DFT results

| Crystal | Symmetry | Case | Method | Remark | Result | measured |
|---|---|---|---|---|---|---|
| orthorhombic NiSb2(010) surface | Pnnm | slab thickness = 12.8 Å | r²SCAN | doubtful: it includes the strain energy of another functional's geometry | surface energy 0.85 J/m2 | - |
| cubic ordered AlSb0.75P0.25 | P-43m | neutral missing Al atom (v_Al), 32-atom supercell, referenced to the pure elements | LAK | doubtful: it includes the strain energy of another functional's geometry | formation energy 2.69 eV | - |
| tetragonal Zr2CN | P4/mmm | neutral missing N atom (v_N) (site 2 of 2), 48-atom supercell, referenced to the pure elements | r²SCAN | doubtful: it includes the strain energy of another functional's geometry | formation energy 3.57 eV | - |
| tetragonal HfTi2N3(110) surface | I4/mmm | slab thickness = 4.3 Å | GGA-PBE | - | work function 2.38 eV | - |
| orthorhombic Fe2PtNi9 | Cmmm | - | GGA-PBEsol | - | density of states within about 0.4 eV of the Fermi level 1.084 states/eV per atom; spin polarisation near the Fermi level -51.35 %; largest spin moment on one atom 2.817 μB | - |
| orthorhombic NbTiS4 | Pmn21 | - | GGA-PBE | - | formation energy -1.08 eV/atom | - |
| TiNiSi4 | R-3m | neutral Ni-on-Si antisite (10-fold site), 24-atom cell, from the pure elements | LAK | doubtful: it includes the strain energy of another functional's geometry | formation energy -0.33 eV | - |
| AuGa | - | (001) surface slab, roughly 9 Å in thickness, outermost Ga sites occupied by La | DFT-LDA | - | work function 3.89 eV | - |
| Pb5S4Te | I4/m | (110) surface, 20.1 Å film | GGA-PBE | - | electron affinity 3.64 eV | - |
| cubic ordered SrSe0.25S0.75 | Pm-3m | - | GGA-PBE | - | volume 28.7 Å³/atom | - |
| monoclinic Nb4CN | P21/m | - | PET-OMAD-S (machine-learned potential) | - | volume 13.6 Å³/atom | - |
| rocksalt ZnO | - | - | HSE06@PBE | - | computed band gap 2.44 eV | ZnO (wurtzite, P63mc): band gap = 3.37 eV (bulk) |
| trigonal PtS2 | P-3m1 | two-dimensional (2D) nanosheet, 4-layer stack | PBE+D3(BJ) | - | cleavage energy 0.61 J/m2 | - |
| Nb2O5 | Pbam | - | GGA-PBE | - | computed band gap 2.52 eV | Nb2O5 (phase not stated): band gap = 3.4 eV (n-type) |
| rhombohedral GeSi3C3Sn | R3m | - | GGA-PBEsol | - | formation energy 0.30 eV/atom | - |
| orthorhombic BaSrTiMnO6 | Pmmm | - | GGA-PBEsol | - | formation energy -2.79 eV/atom | - |
| InAlSb2 | P-4m2 | - | r²SCAN | - | lattice constant a 4.498 Å; lattice constant c 6.369 Å | - |
| WMoSe3Te | C2/m | - | MACE-MPA-0+D3(BJ) (machine-learned potential) | without LO-TO splitting | highest zone-center phonon frequency 303 cm-1 | - |
| monoclinic CoPdGeSi(001) surface | P21 | slab thickness = 4.7 Å | GGA-PBE | doubtful: it includes the strain energy of another functional's geometry | surface energy 0.94 J/m2 | - |
| cubic AuCd3(111) surface | Pm-3m | slab thickness = 9.8 Å | GGA-PBEsol | doubtful | density of states within about 0.2 eV of the Fermi level 0.322 states/eV per atom | - |
| monoclinic ordered BiSbSe1.5Te1.5 | C2/m | two-dimensional (2D) nanosheet, 2-layer stack | r2SCAN+D4 | - | ionization energy 5.21 eV | - |
| orthorhombic MnIrSi(010) surface | Pnma | slab thickness = 3.9 Å | GGA-PBE | - | work function 4.63 eV | - |
| orthorhombic Sb2S3 | Pnma | - | PBE+D3(BJ) | - | formation energy -0.38 eV/atom | formation enthalpy = -36 kcal/mol (298 K) |
| monoclinic Hf2Ti4C3N3 | Cm | neutral missing Hf atom (v_Hf) (next to 2 C and 4 N), 36-atom supercell, referenced to the pure elements | GGA-PBEsol | - | formation energy 5.48 eV | - |
| monoclinic ordered Sc0.5In2.5YN4 | Pm | - | mBJ | - | mean electron effective mass 0.20 m_e | - |
| CuAl | - | (110) surface slab, roughly 10 Å in thickness, outermost Al sites occupied by Bi | PBE+D3 | - | work function 3.49 eV | - |
| trigonal ordered W0.5Mo0.5Se1.75Te0.25 | P3m1 | Bi on the Mo site (Bi_Mo) (next to 6 Se), substitution level 1/6 | PBE+D3(BJ) | - | lattice constant a 3.367 Å; lattice constant c 25.66 Å; mean distance from the doped site to its 6 nearest neighbours 2.827 Å; change in volume per atom 3.312 % | - |
| tetragonal In2AlSb3 | I-4m2 | Te on the Sb site (Te_Sb) (next to 4 In), substitution level 1/15 | r²SCAN | - | computed widest gap near the Fermi level 0.505 eV; computed gap between filled and empty levels 0.000 eV | - |
| rhombohedral ordered In0.5Ga0.5Se | R3m | two-dimensional (2D) nanosheet, 3-layer stack | DFT-LDA | - | cleavage energy 0.18 J/m2 | - |
| orthorhombic TiVO4(010) surface | Pmn21 | slab thickness = 3.7 Å | GGA-PBE | - | work function 4.78 eV | - |
| ZnSnO3 | C2/m | (100) surface, 10.4 Å film | MS2 | - | ionization energy 6.89 eV | - |
| hexagonal ordered Sn0.5Si0.5C | P63mc | Bi on the Sn site (Bi_Sn), Bi doping level: 25% | rSCAN | - | net spin moment of the cell 1 μB; largest spin moment on one atom 0.263 μB | - |